At the WC level, CrRh (Pmma) (+5.4% shear strain between [010] and [001]) shows a density of states within about 0.2 eV of the Fermi level of 1.026 states/eV per atom and a mean Fermi velocity of 3.369 10⁵ m/s. At the DFT (LDA) level, CoIrRu4 (P3m1, no. 156) shows a density of states within about 0.2 eV of the Fermi level of 0.884 states/eV per atom, a spin polarisation near the Fermi level of -3.43 % and a largest spin moment on one atom of 1.284 μB.